Computed values

crystal  space group  method  result
CsCrMoF6  C2/c  r2SCAN+U  field gradient Vzz (Cs) -11.1 ×10²¹ V/m²; field gradient's asymmetry (Cs) 0.08; quadrupole coupling size (Cs) 0.922 MHz; highest NQR line (Cs) 0.197 MHz; field gradient Vzz (Cr) -7.12 ×10²¹ V/m²; field gradient's asymmetry (Cr) 0.25
Y4GaSe2S  P2/m, monoclinic  r²SCAN  field gradient Vzz (Ga) 3.88 ×10²¹ V/m²; field gradient's asymmetry (Ga) 0.12; quadrupole coupling size (Ga) 16.0 MHz; highest NQR line (Ga) 8.03 MHz; field gradient Vzz (S) -1.44 ×10²¹ V/m²; field gradient's asymmetry (S) 0.50
Y2PdCu3  Fmmm, orthorhombic  r²SCAN  field gradient Vzz (Pd) 8.77 ×10²¹ V/m²; field gradient's asymmetry (Pd) 0.33; quadrupole coupling size (Pd) 140 MHz; highest NQR line (Pd) 41.2 MHz
Y3SeS2  P-3m1, trigonal  r²SCAN  field gradient Vzz (Se) 2.07 ×10²¹ V/m²; field gradient's asymmetry (Se) 0.00; field gradient Vzz (S) -0.32 ×10²¹ V/m²; field gradient's asymmetry (S) 0.00; quadrupole coupling size (S) 0.538 MHz; highest NQR line (S) 0.269 MHz
Ba2Au4AlGe3  P-4m2, tetragonal  r²SCAN  field gradient Vzz (Ba) 2.64 ×10²¹ V/m²; field gradient's asymmetry (Ba) 0.97; quadrupole coupling size (Ba) 15.1 MHz; highest NQR line (Ba) 8.64 MHz; field gradient Vzz (Al) -1.61 ×10²¹ V/m²; field gradient's asymmetry (Al) 0.00
SrNiS2  P4/nmm, tetragonal  r²SCAN  field gradient Vzz (Sr) 3.22 ×10²¹ V/m²; field gradient's asymmetry (Sr) 0.04; quadrupole coupling size (Sr) 23.8 MHz; highest NQR line (Sr) 3.96 MHz; field gradient Vzz (Ni) -3.83 ×10²¹ V/m²; field gradient's asymmetry (Ni) 0.08
YInSn2  I4/mmm, tetragonal  r²SCAN  field gradient Vzz (Sn) -11.2 ×10²¹ V/m²; field gradient's asymmetry (Sn) 0.00
Pb(HF)2(AsF6)2  P-1  r2SCAN+rVV10  field gradient Vzz (H) 3.68 ×10²¹ V/m²; field gradient's asymmetry (H) 0.01; quadrupole coupling size (H) 0.254 MHz; highest NQR line (H) 0.191 MHz